## tetragonal Ti5Si4 [P41212, #92], face: (1 1 0), rich: Si
DFT-r2SCAN results
surface formation energy of the most stable termination of the (110) facet at the upper limit of the silicon chemical potential: 1.95 J m-2

## monoclinic Zr4BN2(31-1) [C2/m, #12]
DFT-r2SCAN results
WF: 3.45 eV

## γ-indium(III) selenide [P61, #169]
r²SCANh results
enthalpy of formation: -0.73 eV per atom
experiment: In2Se3 (phase not stated): formation enthalpy -82 kcal/mol, or -0.711 eV/atom (298 K)

## orthorhombic YMoN2 [Pnma, #62]
DFT-r2SCAN results
bulk modulus K: 225 GPa

## tetragonal SrIrGa3(103) [I4mm, #107]
DFT-r2SCAN results
surface energy per unit area: 1.02 J m-2

## monoclinic BiSc6Te5 [C2/m, #12], neutral missing tellurium atom (VTe)
r²SCAN+rVV10 results
M_tot(with vacancy) − M_tot(pristine): 0.00 μB

## orthorhombic Ce2Te5 [Cmcm, #63]
r²SCAN+rVV10 results
cell volume per atom: 31.3 Å^3/atom

## post-perovskite MgGeO3 [Cmcm], interstitial Cu
r²SCAN, against HSE06's band edges results
donor ionization energy ΔED from the conduction band edge: 0.61 eV
distance of the deepest charge transition level from the closer band edge: 1.30 eV
acceptor energy level EA measured from the top of the valence band: 4.67 eV